Task: estimate the r2SCAN result for a Fe_Sn center in rutile stannic oxide (total magnetization (μB): 4 for q = 0, 5 for q = -1) (remark: such energies were too low in their lab check).
Answer: classical (Franck-Condon) emission energy for radiative electron capture at charge 0 0.06 eV and E_opt (vertical), hole photoionization to the valence band from charge 0 1.72 eV

Q: What does r2SCAN give for a C_i center in cubic diamond (carbon) (total magnetization (μB): 1 for q = +1, 0 for q = 0) (remark: the spin is unsure; may be a broken-symmetry spin state; such energies were too low in their lab check)?
A: The classical (Franck-Condon) emission energy for radiative electron capture at charge +1 is 3.62 eV, the vertical defect-to-conduction-band transition energy, initial charge 0 is 3.94 eV, the classical (Franck-Condon) emission energy for radiative hole capture at charge 0 is 0.42 eV and the E_opt (vertical), hole photoionization to the valence band from charge +1 is 0.74 eV.

Q: What does r2SCAN give for interstitial Ta in β-Si3N4 (P63/m) (net spin 0 μB at charge -1 and 1 μB at charge -2, in a metastable form at charge -1) (remark: one charge is never the lowest (negative U); a lower electronic state was found; the same atoms are lower as another defect; such energies were too low in their lab check)?
A: The classical (Franck-Condon) emission energy for radiative electron capture at charge -1 is 1.17 eV, the vertical defect-to-conduction-band transition energy, initial charge -2 is 2.27 eV, the classical (Franck-Condon) emission energy for radiative hole capture at charge -2 is 2.71 eV and the E_opt (vertical), hole photoionization to the valence band from charge -1 is 3.82 eV.

Q: What does DD-r2SCAN give for B on C's site next to Mg on Si's site in 4H-SiC (P63mc) (on the quasi-cubic site of C and the quasi-cubic site of Si, net spin 2 μB at charge +1 and 1 μB at charge 0, in a metastable form at charge 0) (remark: one charge is never the lowest (negative U); such values missed their lab check)?
A: The classical (Franck-Condon) emission energy for radiative electron capture at charge +1 is 0.59 eV, the vertical defect-to-conduction-band transition energy, initial charge 0 is 1.34 eV, the classical (Franck-Condon) emission energy for radiative hole capture at charge 0 is 2.16 eV and the E_opt (vertical), hole photoionization to the valence band from charge +1 is 2.91 eV.

Q: What does HSE06 give for the (Zn_In–H_i) defect complex in cubic indium sesquioxide (In site, CN = 6 (O), d_avg = 2.19 Å, M = 1 μB (q = +1), 0 μB (q = 0), metastable at q = 0) (remark: such energies were too low in their lab check)?
A: The classical (Franck-Condon) emission energy for radiative electron capture at charge +1 is 0.92 eV.

Q: What does HISS give for a Mo_Zn center in wurtzite zinc(II) oxide (P63mc, No. 186) (total magnetization (μB): 1 for q = +3, 2 for q = +2) (remark: such values missed their lab check)?
A: The classical (Franck-Condon) emission energy for radiative electron capture at charge +3 is 0.96 eV, the vertical defect-to-conduction-band transition energy, initial charge +2 is 3.24 eV, the classical (Franck-Condon) emission energy for radiative hole capture at charge +2 is 0.22 eV and the E_opt (vertical), hole photoionization to the valence band from charge +3 is 2.51 eV.

Q: What does HSE06 give for the (V_Hf–V_O) defect complex in monoclinic hafnium dioxide (3-fold Hf-coordinated O site, mean distance 2.08 Å, total magnetic moment 1 μB for q = -1 and 0 μB for q = -2) (remark: one charge is never the lowest (negative U); the host also self-traps holes; such energies were too low in their lab check)?
A: The classical (Franck-Condon) emission energy for radiative hole capture at charge -2 is 0.23 eV and the E_opt (vertical), hole photoionization to the valence band from charge -1 is 3.14 eV.

Task: estimate the r2SCAN result for a W_i center in α-aluminium oxide (R-3c, No. 167) (total magnetization (μB): 2 for q = +2, 1 for q = +1) (remark: such energies were too low in their lab check).
Answer: classical (Franck-Condon) emission energy for radiative electron capture at charge +2 1.35 eV, vertical defect-to-conduction-band transition energy, initial charge +1 3.54 eV, classical (Franck-Condon) emission energy for radiative hole capture at charge +1 3.61 eV and E_opt (vertical), hole photoionization to the valence band from charge +2 5.80 eV

Task: estimate the DD-r2SCAN result for a B_i center in alpha-quartz silicon dioxide (P3221, No. 154) (M_tot = 1 μ_B at q = +2, M_tot = 0 μ_B at q = +1, metastable state at q = +2) (remark: one charge is never the lowest (negative U); such values missed their lab check).
Answer: classical (Franck-Condon) emission energy for radiative electron capture at charge +2 5.11 eV, vertical defect-to-conduction-band transition energy, initial charge +1 9.79 eV, classical (Franck-Condon) emission energy for radiative hole capture at charge +1 0.79 eV and E_opt (vertical), hole photoionization to the valence band from charge +2 5.48 eV

Q: What does DD-r2SCAN give for the (As_Si–Si_i) defect complex in diamond cubic elemental silicon (total magnetization (μB): 0 for q = +3, 1 for q = +2) (remark: one charge is never the lowest (negative U); the pair isn't bound at some charges; such values missed their lab check)?
A: The classical (Franck-Condon) emission energy for radiative electron capture at charge +3 is 0.72 eV and the E_opt (vertical), hole photoionization to the valence band from charge +3 is 0.42 eV.

Task: estimate the r2SCAN result for a vacancy of O next to interstitial H in HfZrO4 (Pc) (on the O site with 1 Hf + 2 Zr neighbours at a mean 2.11 Å, net spin 1 μB at charge -2 and 0 μB at charge -3) (remark: one charge would lose its carrier to a band; the host also self-traps holes; such energies were too low in their lab check).
Answer: classical (Franck-Condon) emission energy for radiative hole capture at charge -3 3.68 eV

Q: What does DD-r2SCAN give for a Co_Ga center in β-gallia (Ga site, CN = 6 (O), d_avg = 2.00 Å, M = 0 μB (q = 0), 1 μB (q = -1), metastable at q = -1) (remark: the spin is unsure; a lower electronic state was found; such values missed their lab check)?
A: The classical (Franck-Condon) emission energy for radiative electron capture at charge 0 is 0.47 eV and the vertical defect-to-conduction-band transition energy, initial charge -1 is 3.48 eV.